Simulation summary

According to PBEsol, Rb2BrI (space group P4/mmm) has a formation enthalpy of -1.7 eV atom⁻¹.

According to revPBE, SnGe3 (space group P63mc) (remark: doubtful: it includes the strain energy of another functional's geometry) has a formation enthalpy of 0.1 eV atom⁻¹.

At the PET-MAD-S 1.6 (machine-learned potential) level, GeTa2C2Sn (space group P3m1) shows a formation enthalpy of 0.3 eV atom⁻¹.

According to SevenNet-l3i5 (machine-learned potential), AgNbO3 (space group R3c) has a formation enthalpy of -1.8 eV atom⁻¹.